{"compound": "LaCuOSe(100) on a CuBSe2(110) substrate", "method": "r²SCAN+rVV10 with HSE06 band edges", "valence band offset Ev(LaCuOSe) − Ev(CuBSe2) [eV]": 0.783, "conduction band offset Ec(LaCuOSe) − Ec(CuBSe2) [eV]": 1.06}
{"compound": "WN/a-ZrO2 interface", "method": "r2SCAN meta-GGA", "remark": "a learned potential made the glass", "vacuum WF of the gate electrode with the dielectric removed [eV]": 4.26, "work of adhesion Wad for rigid separation [J/m2]": 2.48}
{"compound": "Sm2O2S(01-11) on a SnO2(100) substrate", "method": "r²SCAN+rVV10 with HSE06 band edges", "remark": "4f levels left out", "valence band offset Ev(Sm2O2S) − Ev(SnO2) [eV]": 1.97, "conduction band offset Ec(Sm2O2S) − Ec(SnO2) [eV]": 3.05}
{"compound": "SnF4(001) on a Ca4Bi2O(001) substrate", "method": "r²SCAN+rVV10 with HSE06 band edges", "valence band offset Ev(SnF4) − Ev(Ca4Bi2O) [eV]": -5.71, "conduction band offset Ec(SnF4) − Ec(Ca4Bi2O) [eV]": -1.09}
{"compound": "Pd3Te2(010)/BP(110)", "method": "r²SCAN+rVV10 with HSE06 band edges", "remark": "this method failed a lab check: a barrier's change between two metals on one substrate", "n-SBH [eV]": 1.35, "p-SBH [eV]": 0.605}
{"compound": "AlW/a-Al2O3 interface", "method": "r2SCAN meta-GGA", "remark": "a learned potential made the glass", "vacuum WF of the gate electrode with the dielectric removed [eV]": 4.22, "work of adhesion Wad for rigid separation [J/m2]": 1.69}
{"compound": "I4/mmm HfH2(101) on Pm-3n V3Ge(111)", "method": "r²SCAN+rVV10", "work of separation W_sep [J/m2]": 3.34, "shortest nearest-neighbour distance across the interface [Å]": 1.78, "contact potential difference Φ(HfH2) − Φ(V3Ge) [eV]": -0.201}
{"compound": "Mo(110)/LaGaO3(001) interface", "method": "r²SCAN+rVV10", "shortest nearest-neighbour distance across the interface [Å]": 2.05, "interfacial dipole energy [eV]": 0.874}
{"compound": "Immm Rb2PtS2(011) on P-3m1 MgCl2(0001)", "method": "r²SCAN+rVV10 with HSE06 band edges", "valence band offset Ev(Rb2PtS2) − Ev(MgCl2) [eV]": 5.59, "conduction band offset Ec(Rb2PtS2) − Ec(MgCl2) [eV]": 0.997}
{"compound": "WN(10-10)/MnO2(100)", "method": "r²SCAN+rVV10 with HSE06 band edges", "remark": "this method failed a lab check: a barrier's change between two metals on one substrate", "n-SBH [eV]": 0.231, "p-SBH [eV]": 1.54}
{"compound": "Ca2Al2O5(010)/trigonal SiO2(10-10) interface", "method": "r²SCAN+rVV10", "shortest nearest-neighbour distance across the interface [Å]": 1.60}
{"compound": "ZnTe(100)/BaZnO2(01-12) interface", "method": "r²SCAN+rVV10", "work of separation W_sep [J/m2]": 1.10, "shortest nearest-neighbour distance across the interface [Å]": 1.88, "interfacial dipole energy [eV]": 1.38}